DFT results

## Nb8Ba3O13 (space group I4/mmm, No. 139)
r2SCAN+rVV10 results
ρ: 6.86 g cm⁻³
energy relative to the most stable decomposition products: 42 meV/atom
cohesive energy (E_coh): 6.82 eV/atom
total density of states (TDOS) at EF: 0.21 per eV per atom

## (GeSi)(Si) (1.52 µm, 2e15 cm⁻³ doping)
band-to-band tunnelling in the simulated diode, from HSE06-matched PBE bands results
remark: an upper limit
log10 tunnel current at BV: -20 A/cm²

## Pb2Zr3C2 (space group R-3m, No. 166)
r2SCAN+rVV10 results
ρ: 9.21 g cm⁻³
energy relative to the most stable decomposition products: 79 meV/atom
cohesive energy (E_coh): 6.36 eV/atom
total density of states (TDOS) at EF: 0.31 per eV per atom

## IrTi2 (space group I4/mmm, No. 139)
DFT-PBE results
mean atomic volume: 15 Å³ per atom

## ZnTe co-doped with 10^19.3 cm⁻³ P and 10^18.8 cm⁻³ Cl and grown at 1000 °C with an anion share of 0.25
VASP (PBEsol) results
log10 of the free hole concentration p in cm⁻³: 19.16
base-10 logarithm of the equilibrium solubility in cm⁻³: 20.33
supersaturation of the dopant: 0.224 eV

## Na3Ag3Bi2 (space group R-3m)
DFT-HSE06 results
computed energy gap: 0.5 eV

## BiGa2Al(BO3)4 (space group C2)
DFT-HSE06 results
computed minimum vertical gap between the valence and conduction bands: 5.56 eV
computed electronic band gap Eg with SOC included: 4.38 eV

## PdBa3O (space group R-3c, No. 167)
r2SCAN+rVV10 results
mean atomic volume: 29 Å³ per atom

## AlSb with Si impurities at 10^18.5 cm⁻³, grown at 525 °C under conditions corresponding to 0.2 on a scale from anion-poor (0) to anion-rich (1)
VASP (PBEsol with hybrid band edges) results
log10 of the free hole concentration p in cm⁻³: 17.99
acceptor depth: 0.0288 eV
base-10 logarithm of the equilibrium solubility in cm⁻³: 17.90
supersaturation of the dopant: 0.119 eV

## dysprosium orthoaluminate (space group R-3c, No. 167)
DFT-r2SCAN results
remark: 4f moments left out
magnetic moment per atom: 0.0 μB/atom

## RhLaGe (space group Pnma, No. 62)
DFT-r2SCAN results
heat of formation: -1.0 eV/atom

## Be3Li2SiN4 (space group P-3m1, No. 164)
DFT-HSE06 results
computed minimum vertical gap between the valence and conduction bands: 5.36 eV

## Ni2ThTb2 (space group C2/m, No. 12)
DFT-r2SCAN results
ρ: 9.74 g cm⁻³
energy relative to the most stable decomposition products: -4 meV/atom
total density of states (TDOS) at EF: 0.77 per eV per atom

## Mg3Cu2S4 (space group R-3m, No. 166)
DFT-r2SCAN results
heat of formation: -1.2 eV/atom

## PbSrSe2 (space group R-3m, No. 166)
DFT-HSE06 results
computed energy gap: 2.1 eV

## Pt/Co2/Cu2
Quantum ESPRESSO (ultrasoft) results
WF: 4.59 eV
work of separation of the capping layer: 3.71 J/m^2

## BaCaN (space group P-3m1)
vdW-DF3-opt2 results
mean atomic volume: 28 Å³ per atom

## CsLiWO4 (space group Cc)
DFT-r2SCAN results
mean atomic volume: 21 Å³ per atom

## BiPt2Mg2Sb (space group R3m, No. 160)
DFT-r2SCAN results
heat of formation: -0.7 eV/atom

## ZnTe with As impurities at 10^17.4 cm⁻³, grown at 950 °C under conditions corresponding to 0.5 on a scale from anion-poor (0) to anion-rich (1)
HSE (33% exact exchange) defect energies in mass action results
log10 of the free hole concentration p in cm⁻³: 17.40
compensating charge density (log10 of the value in cm⁻³): 12.19
supersaturation of the dopant: -0.903 eV

## HfO2: polar orthorhombic HfO2 with 1 N added and 3 O removed, in charge state −1, structure 151926
Our DFT code (PBEsol) results
ΔE vs. initial structure: -0.46 eV

## YOBr (space group Pmmn)
r2SCAN+rVV10 results
magnetic moment per atom: 0.0 μB/atom

## CuKTe (space group P-6m2, No. 187)
r2SCAN+rVV10 results
magnetic moment per atom: 0.0 μB/atom

## NpYK2O6 (space group Fm-3m, No. 225)
DFT-r2SCAN results
heat of formation: -2.9 eV/atom

## PbMnRh2 (space group Fm-3m, No. 225)
DFT-r2SCAN results
heat of formation: -0.3 eV/atom

## Zr2Ir2Zn (space group Immm), (112) surface
DFT-r2SCAN results
vacuum work function: 4.0 eV

## (11-1)-oriented Tl8Si3Te4Se6 surface (space group C2, No. 5)
HSE06, with the vacuum from r2SCAN+rVV10 results
HSE06 ionisation potential (IP): 4.79 eV
depth of the HSE06 conduction band minimum below the vacuum level: 3.24 eV

## CCH/CN/H-terminated 3C-SiC(111) (1:1:1 site ratio, C face, ε = +0.8%)
Our DFT code (r2SCAN) results
electron affinity (EA): 5.58 eV

## CoUSb2 (space group P4/nmm, No. 129)
DFT-r2SCAN results
ρ: 10.11 g cm⁻³
energy relative to the most stable decomposition products: -13 meV/atom
cohesive energy (E_coh): 4.27 eV/atom
total density of states (TDOS) at EF: 0.58 per eV per atom

## (001)-oriented Rh4LaCsGe4 surface (space group P4/nmm, No. 129), alternative slab cut
DFT-r2SCAN results
surface energy per unit area: 0.5 J/m^2

## LiBrO3 (space group P2_13, No. 198)
DFT-HSE06 results
computed energy gap: 6.2 eV

## Na2N2O5 (space group C2, No. 5)
DFT-r2SCAN results
heat of formation: -0.9 eV/atom